Calculated properties

| crystal | case | method | remark | result |
|---|---|---|---|---|
| anatase TiO<sub>2</sub> (I41/amd) containing 1.8×10²¹ cm⁻³ substitutional Ge on Ti sites (6.25% site fraction) | periodic array of neutral dopants, at the undoped r2SCAN lattice, no spin-orbit coupling | DFT (r2SCAN) | not checked against measurements | CB group velocity divided by that of the pristine host, corrected for supercell folding and taken at the level one electron per impurity atom would reach 0.99; fraction of spectral weight remaining in the unfolded conduction band at the one-electron-per-dopant filling level 89 %; relative Ge weight in conduction-band states at the one-electron-per-dopant filling level 0.0 %; wavefunction weight of the undoped conduction band on the replaced atom, at the nominal Fermi level for one electron per impurity atom 6.0 % |
| substitutionally In-doped MgZnO<sub>2</sub> (Pmc21, 12.5% of Zn sites, 2.6×10²¹ cm⁻³) | ordered alloy, periodic array of neutral dopants, at the undoped r2SCAN lattice, no spin-orbit coupling | HSE06 on r2SCAN geometries | not checked against measurements | band velocity renormalization v/v<sub>undoped</sub> at the Fermi surface (corrected for Brillouin-zone folding) 1.02; unfolded spectral weight at the Fermi wave vector k<sub>F</sub> 75 %; indium admixture in the band at the Fermi energy 26 %; host band weight on the substitution site before doping (at the Fermi surface) 3.9 % |
| cubic SrTiO3 (Pm-3m) with Nb on 6.25% of the Ti sites (1.0×10²¹ cm⁻³) | periodic array of neutral dopants, at the undoped r2SCAN lattice, no spin-orbit coupling | TASK on r2SCAN geometries | not checked against measurements; forms that distort the whole host were lower | band velocity renormalization v/v<sub>undoped</sub> at the Fermi surface (corrected for Brillouin-zone folding) 1.03; unfolded spectral weight at the Fermi wave vector k<sub>F</sub> 96 %; niobium admixture in the band at the Fermi energy 5.1 %; host band weight on the substitution site before doping (at the Fermi surface) 6.1 % |
| Ge-doped In<sub>2</sub>O<sub>3</sub> (Ia-3, 4.8×10²⁰ cm⁻³, 1.56% of In sites substituted) | periodic array of neutral dopants, site beside 6 O, at the undoped r2SCAN lattice, site symmetry -3, no spin-orbit coupling | TASK on r2SCAN geometries | not checked against measurements; another form is close in energy, and other methods may prefer it | band velocity renormalization v/v<sub>undoped</sub> at the Fermi surface (corrected for Brillouin-zone folding) 1; unfolded spectral weight at the Fermi wave vector k<sub>F</sub> 98 %; germanium admixture in the band at the Fermi energy 1.6 %; host band weight on the substitution site before doping (at the Fermi surface) 0.9 % |
| InGaZnO4 (R3m) with B on 11.1% of the Ga sites (1.4×10²¹ cm⁻³) | crystal with Ga and Zn in separate layers, periodic array of neutral dopants, at the undoped r2SCAN lattice, site symmetry m, no spin-orbit coupling | HSE06 on r2SCAN geometries | not checked against measurements; another form is close in energy, and other methods may prefer it | CB group velocity divided by that of the pristine host, corrected for supercell folding and taken at the level one electron per impurity atom would reach 0.97; fraction of spectral weight remaining in the unfolded conduction band at the one-electron-per-dopant filling level 89 %; relative B weight in conduction-band states at the one-electron-per-dopant filling level 0.8 %; wavefunction weight of the undoped conduction band on the replaced atom, at the nominal Fermi level for one electron per impurity atom 1.8 % |
| heavily doped GaP (F-43m) with 3.12% substitution of Ga by Al ([Al] = 7.7×10²⁰ cm⁻³) | periodic array of neutral dopants, at the undoped r2SCAN lattice, no spin-orbit coupling | HSE06 on r2SCAN geometries | not checked against measurements | CB group velocity divided by that of the pristine host, corrected for supercell folding and taken at the level one electron per impurity atom would reach 1; fraction of spectral weight remaining in the unfolded conduction band at the one-electron-per-dopant filling level 99 %; relative Al weight in conduction-band states at the one-electron-per-dopant filling level 1.2 %; wavefunction weight of the undoped conduction band on the replaced atom, at the nominal Fermi level for one electron per impurity atom 1.9 % |
| crystalline BAs (F-43m) containing 6.25 Te_As impurities per hundred As sites (2.3×10²¹ cm⁻³) | periodic array of neutral dopants, at the undoped r2SCAN lattice, no spin-orbit coupling | HSE06 on r2SCAN geometries | not checked against measurements | band velocity renormalization v/v<sub>undoped</sub> at the Fermi surface (corrected for Brillouin-zone folding) 1.01; unfolded spectral weight at the Fermi wave vector k<sub>F</sub> 98 %; tellurium admixture in the band at the Fermi energy 9.7 %; host band weight on the substitution site before doping (at the Fermi surface) 3.5 % |
| cubic BN (F-43m) with Ge on 1.56% of the N sites (1.3×10²¹ cm⁻³) | periodic array of neutral dopants, at the undoped r2SCAN lattice, site symmetry 3m, no spin-orbit coupling | TASK on r2SCAN geometries | not checked against measurements; another form is close in energy, and other methods may prefer it | valence-band velocity renormalisation factor relative to the pristine band, unfolded, at one hole per dopant 0.85; spectral weight remaining in the unfolded VB where the Fermi level would lie for one hole per dopant 83 %; share of the band on Ge in the valence band at the level that one hole per dopant would reach 1.1 %; undoped valence-band weight on the to-be-substituted atom at E<sub>F</sub> for a hole density equal to the dopant density 1.3 % |
| N-site-doped AlN (P63mc, [O]/([O]+[N]) = 6.25%, N_O = 3.0×10²¹ cm⁻³) | periodic array of neutral dopants, at the undoped r2SCAN lattice, no spin-orbit coupling | DFT (r2SCAN) | not checked against measurements | band velocity renormalization v/v<sub>undoped</sub> at the Fermi surface (corrected for Brillouin-zone folding) 0.98; unfolded spectral weight at the Fermi wave vector k<sub>F</sub> 90 %; oxygen admixture in the band at the Fermi energy 4.4 %; host band weight on the substitution site before doping (at the Fermi surface) 1.2 % |
| zinc-blende SiC (3C, F-43m) with 3.12% S substitution on the Si sublattice (1.5×10²¹ dopants/cm³) | periodic array of neutral dopants, at the undoped r2SCAN lattice, site symmetry 3m, no spin-orbit coupling | DFT (r2SCAN) | not checked against measurements | CB group velocity divided by that of the pristine host, corrected for supercell folding and taken at the level one electron per impurity atom would reach 0.83; fraction of spectral weight remaining in the unfolded conduction band at the one-electron-per-dopant filling level 60 %; relative S weight in conduction-band states at the one-electron-per-dopant filling level 12 %; wavefunction weight of the undoped conduction band on the replaced atom, at the nominal Fermi level for one electron per impurity atom 2.3 % |
| 2H-MoS2 (P63/mmc) with N on 1.56% of the S sites (5.8×10²⁰ cm⁻³) | bulk layered crystal, periodic array of neutral dopants, at the undoped r2SCAN+rVV10 lattice, no spin-orbit coupling | TASK on r2SCAN+rVV10 geometries | not checked against measurements; the mass is rough, as the band is strongly mixed | band velocity renormalization v/v<sub>undoped</sub> at the Fermi surface (corrected for Brillouin-zone folding) 0.84 |
| 2H-MoSe2 (P63/mmc) with O on 6.25% of the Se sites (2.0×10²¹ cm⁻³) | bulk layered crystal, periodic array of neutral dopants, at the undoped r2SCAN+rVV10 lattice, no spin-orbit coupling | TASK on r2SCAN+rVV10 geometries | not checked against measurements | CB group velocity divided by that of the pristine host, corrected for supercell folding and taken at the level one electron per impurity atom would reach 0.73; fraction of spectral weight remaining in the unfolded conduction band at the one-electron-per-dopant filling level 81 %; relative O weight in conduction-band states at the one-electron-per-dopant filling level 1.6 %; wavefunction weight of the undoped conduction band on the replaced atom, at the nominal Fermi level for one electron per impurity atom 1.1 % |
| rhombohedral InGaZnO<sub>4</sub> (R3m) with Y substituting for 11.1% of the In (1.4×10²¹ dopants per cm³) | crystal with Ga and Zn in separate layers, periodic array of neutral dopants, at the undoped r2SCAN lattice, no spin-orbit coupling | LAK on r2SCAN geometries | not checked against measurements | CB group velocity divided by that of the pristine host, corrected for supercell folding and taken at the level one electron per impurity atom would reach 1; fraction of spectral weight remaining in the unfolded conduction band at the one-electron-per-dopant filling level 96 %; relative Y weight in conduction-band states at the one-electron-per-dopant filling level 0.8 %; wavefunction weight of the undoped conduction band on the replaced atom, at the nominal Fermi level for one electron per impurity atom 2.9 % |
| InGaZnO4 (R3m) with I on 1.56% of the O sites (7.7×10²⁰ cm⁻³) | crystal with Ga and Zn in separate layers, periodic array of neutral dopants, site beside 1 Ga and 3 Zn, at the undoped r2SCAN lattice, no spin-orbit coupling | TASK on r2SCAN geometries | not checked against measurements | band velocity renormalization v/v<sub>undoped</sub> at the Fermi surface (corrected for Brillouin-zone folding) 1.04; unfolded spectral weight at the Fermi wave vector k<sub>F</sub> 96 %; iodine admixture in the band at the Fermi energy 1.1 %; host band weight on the substitution site before doping (at the Fermi surface) 0.7 % |
| S-doped In<sub>2</sub>O<sub>3</sub> (Ia-3, 4.8×10²⁰ cm⁻³, 1.04% of O sites substituted) | periodic array of neutral dopants, at the undoped r2SCAN lattice, no spin-orbit coupling | TASK on r2SCAN geometries | not checked against measurements | CB group velocity divided by that of the pristine host, corrected for supercell folding and taken at the level one electron per impurity atom would reach 1; fraction of spectral weight remaining in the unfolded conduction band at the one-electron-per-dopant filling level 99 %; relative S weight in conduction-band states at the one-electron-per-dopant filling level 0.6 %; wavefunction weight of the undoped conduction band on the replaced atom, at the nominal Fermi level for one electron per impurity atom 0.4 % |
| α-Ga<sub>2</sub>O<sub>3</sub>:In (R-3c) with In_Ga on 6.25% of Ga sites, 2.6×10²¹ cm⁻³ | periodic array of neutral dopants, at the undoped r2SCAN lattice, no spin-orbit coupling | LAK on r2SCAN geometries | not checked against measurements | CB group velocity divided by that of the pristine host, corrected for supercell folding and taken at the level one electron per impurity atom would reach 1; fraction of spectral weight remaining in the unfolded conduction band at the one-electron-per-dopant filling level 98 %; relative In weight in conduction-band states at the one-electron-per-dopant filling level 5.8 %; wavefunction weight of the undoped conduction band on the replaced atom, at the nominal Fermi level for one electron per impurity atom 3.3 % |
| Br-doped wurtzite CdS (P6₃mc) with 6.25% of the S sites replaced by Br (1.2×10²¹ cm⁻³) | periodic array of neutral dopants, at the undoped r2SCAN+rVV10 lattice, no spin-orbit coupling | HSE06 on r2SCAN geometries | not checked against measurements | band velocity renormalization v/v<sub>undoped</sub> at the Fermi surface (corrected for Brillouin-zone folding) 1.01; unfolded spectral weight at the Fermi wave vector k<sub>F</sub> 96 %; bromine admixture in the band at the Fermi energy 3.1 %; host band weight on the substitution site before doping (at the Fermi surface) 3.4 % |
| heavily doped AlAs (F-43m) with 1.56% substitution of Al by Cd ([Cd] = 3.4×10²⁰ cm⁻³) | periodic array of neutral dopants, at the undoped r2SCAN lattice, no spin-orbit coupling | TASK on r2SCAN geometries | not checked against measurements; its carriers are neither clearly free nor bound | valence-band velocity renormalisation factor relative to the pristine band, unfolded, at one hole per dopant 0.80; spectral weight remaining in the unfolded VB where the Fermi level would lie for one hole per dopant 61 %; share of the band on Cd in the valence band at the level that one hole per dopant would reach 6.4 %; undoped valence-band weight on the to-be-substituted atom at E<sub>F</sub> for a hole density equal to the dopant density 0.2 % |
| heavily doped CdTe (F-43m) with 6.25% substitution of Cd by Li ([Li] = 9.0×10²⁰ cm⁻³) | periodic array of neutral dopants, at the undoped r2SCAN+rVV10 lattice, no spin-orbit coupling | LAK on r2SCAN geometries | not checked against measurements | band velocity renormalization v/v<sub>undoped</sub> at the Fermi surface (corrected for Brillouin-zone folding) 0.95; unfolded spectral weight at the Fermi wave vector k<sub>F</sub> 97 %; lithium admixture in the band at the Fermi energy 0.5 %; host band weight on the substitution site before doping (at the Fermi surface) 1.1 % |
| anatase TiO2 (I41/amd) with Ta on 3.12% of the Ti sites (9.1×10²⁰ cm⁻³) | periodic array of neutral dopants, at the undoped r2SCAN lattice, no spin-orbit coupling | LAK on r2SCAN geometries | not checked against measurements | band velocity renormalization v/v<sub>undoped</sub> at the Fermi surface (corrected for Brillouin-zone folding) 1; unfolded spectral weight at the Fermi wave vector k<sub>F</sub> 99 %; tantalum admixture in the band at the Fermi energy 1.0 %; host band weight on the substitution site before doping (at the Fermi surface) 3.0 % |
| rutile GeO<sub>2</sub> (P42/mnm) with F/(F+O) = 2.08% (1.5×10²¹ cm⁻³) | periodic array of neutral dopants, at the undoped r2SCAN lattice, no spin-orbit coupling | DFT (r2SCAN) | not checked against measurements | band velocity renormalization v/v<sub>undoped</sub> at the Fermi surface (corrected for Brillouin-zone folding) 0.99; unfolded spectral weight at the Fermi wave vector k<sub>F</sub> 97 %; fluorine admixture in the band at the Fermi energy 1.0 %; host band weight on the substitution site before doping (at the Fermi surface) 0.9 % |
| InGaZnO4 (R3m) with Nb on 4% of the Ga sites (4.9×10²⁰ cm⁻³) | crystal with Ga and Zn in separate layers, periodic array of neutral dopants, at the undoped r2SCAN lattice, site symmetry m, no spin-orbit coupling | LAK on r2SCAN geometries | not checked against measurements | band velocity renormalization v/v<sub>undoped</sub> at the Fermi surface (corrected for Brillouin-zone folding) 0.98; unfolded spectral weight at the Fermi wave vector k<sub>F</sub> 97 %; niobium admixture in the band at the Fermi energy 0.8 %; host band weight on the substitution site before doping (at the Fermi surface) 0.6 % |
| SnO<sub>2</sub> (P42/mnm) doped on the O site at an atomic ratio I/(I+O) of 2.08% (1.1×10²¹ cm⁻³) | periodic array of neutral dopants, at the undoped r2SCAN lattice, site symmetry m, no spin-orbit coupling | TASK on r2SCAN geometries | not checked against measurements; another form is close in energy, and other methods may prefer it | band velocity renormalization v/v<sub>undoped</sub> at the Fermi surface (corrected for Brillouin-zone folding) 1; unfolded spectral weight at the Fermi wave vector k<sub>F</sub> 90 %; iodine admixture in the band at the Fermi energy 2.7 %; host band weight on the substitution site before doping (at the Fermi surface) 0.9 % |
| cubic SrTiO<sub>3</sub> (Pm-3m) with a 6.25% Ce fraction on the Sr sublattice (1.0×10²¹ cm⁻³) | periodic array of neutral dopants, at the undoped r2SCAN lattice, no spin-orbit coupling | TASK on r2SCAN geometries | not checked against measurements; forms that distort the whole host were lower | band velocity renormalization v/v<sub>undoped</sub> at the Fermi surface (corrected for Brillouin-zone folding) 0.98; unfolded spectral weight at the Fermi wave vector k<sub>F</sub> 98 %; cerium admixture in the band at the Fermi energy 1.1 %; host band weight on the substitution site before doping (at the Fermi surface) 0.1 % |